We ran HSE06 (relaxed in HSE06) on an O vacancy with one H inside, in amorphous InAlO (cation ratio In:Al = 2:1) (5 sampled electron trap sites, E_F at the CBM) (remark: a learned potential made the glass; not checked against measurements) and found that its fraction of sites with thermodynamically stable charge state +1 is 100 %. We ran r²SCAN on an In atom (bonded to 6 O; 3.45 Å from the defect) at an O vacancy with one H 2.9 Å away (charge -1; as H on metal; the missing O was bonded to 2 Ga and 1 Zn; the metals nearest to the vacant site are In at 2.1 Å, In at 2.1 Å, Zn at 2.2 Å, Zn at 3.3 Å and Ga at 3.4 Å) in amorphous In-Ga-Zn oxide (In:Ga:Zn = 2:1:2) (remark: not checked against measurements; a learned potential made the glass; it may ionize in a larger cell; metals trap two of the electrons, and in HSE06 such forms are almost never as stable as charge +1; includes a lasting rearrangement of the glass; without the cell's charged background, about 0.2 eV higher per unit of positive charge; with the core hole its sign may differ) and found that its initial-state In 1s binding energy relative to the average for indium in the defect-free film is -0.05 eV and its initial-state In 1s core-level binding energy shift relative to the same atom in the defect-free structure is 0.60 eV. We ran PBEsol on rescaled r²SCAN geometries on a free-standing [100] NW (diameter 0.94 nm) of AlCu3 (Pmmn) (transport along the wire at 300 K, repeat unit Al6Cu18 (24 atoms), axes chosen so that a is shorter than b) (remark: not checked against measurements) and found that its ballistic conductance G_b is 8.56 G₀, its area-normalized ballistic conductance is 0.966 ×10¹⁵ S/m², its ballistic conductance per area normalized to the bulk value is 0.915 and its electrical conductivity normalized to the bulk value for the same constant relaxation time is 0.829. We ran transition-state theory on rev-vdW-DF2//r²SCAN+rVV10 on the reaction SiCl3* + H* → SiCl2* + HCl(g) (elimination from an adsorbed fragment; the group's Cl leaves with the other site's H, and its Si atom bonds to that site) at the two atoms of one dimer (Ge-SiCl3 and Ge-H) on otherwise H-terminated Ge(001)-(2×1) (2.56 nm² supercell) (remark: not checked against measurements) and found that its log10(k/s⁻¹) at 300 °C is -6.7, its log10(k/s⁻¹) at 400 °C is -3.6 and its log10(k/s⁻¹) at 500 °C is -1.3. We ran transition-state theory on rev-vdW-DF2//r²SCAN+rVV10 on the reaction O-H* + Ti(OEt)4 → O-Ti(OEt)3* + EtOH (first ligand exchange) on (0001) surface of α-Al2O3, hydroxylated with 15.3 bridging OH per nm² (cell area 1.37 nm²) (remark: r2SCAN+rVV10 missed its lab check on barriers; the products lie above the transition state) and found that its log10 of the rate constant (s⁻¹) for reaction from the adsorbed state at 100 °C is 9.6, its log10 of the rate constant (s⁻¹) for reaction from the adsorbed state at 200 °C is 10.2, its log10 of the rate constant (s⁻¹) for reaction from the adsorbed state at 300 °C is 10.7 and its log10 of the rate constant (s⁻¹) for reaction from the adsorbed state at 400 °C is 11.0. When complex of Co_W and a nearby H adatom in unsupported monolayer 2H-WSe2 is calculated with r²SCAN+rVV10 + spin-orbit coupling (remark: such values missed their lab check), the E(+1/0) - E_VBM is -0.05 eV, the E_CBM - E(+1/0) is 1.46 eV, the (+1/0) charge transition level relative to the vacuum level is -5.14 eV, the E(0/-1) - E_VBM is 0.92 eV, the E_CBM - E(0/-1) is 0.49 eV and the (0/-1) charge transition level relative to the vacuum level is -4.17 eV. We ran r²SCAN on an In atom (bonded to 5 O; 3.76 Å from the defect) at an O vacancy holding two H (charge 0; as two H on metals; the missing O was bonded to 2 In and 2 Zn; nearest metals In at 2.1 Å, Zn at 2.3 Å, In at 2.4 Å, Zn at 2.6 Å and Zn at 3.7 Å) in amorphous In-Ga-Zn-O (In:Ga:Zn = 5:1:3) (remark: such values missed their lab check, which had only other elements; a learned potential made the glass) and found that its ¹¹⁵In nuclear quadrupole coupling constant (C_Q) is 167 MHz and its η (EFG) is 0.86. When Al(CH3)2 adsorbed on Al/Co-terminated CoAl(110) precovered with 3.3 PF3 per nm² (0.91 nm² cell) is calculated with RPBE//rev-vdW-DF2 (remark: the same calculation in rev-vdW-DF2 missed its lab check on clean surfaces; an adsorbed state may be short-lived), the formation energy relative to Al(s), CH4(g) and H2(g) is 1.09 eV and the E_ads − E_ads(clean surface), positive if weaker is 0.53 eV.